DFT results

PBE+D3(BJ) run on GaSbTe3 (R3m) finished: average DOS within approximately ±0.2 eV of the Fermi level = 0.328 states/eV per atom, polarization-averaged intraband plasma energy = 3.346 eV, unscreened plasma frequency along c = 3.463 eV, ρ_0λ averaged over transport directions = 29.60 10⁻¹⁶ Ω m², ρλ figure of merit for basal-plane transport = 29.86 10⁻¹⁶ Ω m², bulk resistivity × MFP, c direction = 29.09 10⁻¹⁶ Ω m²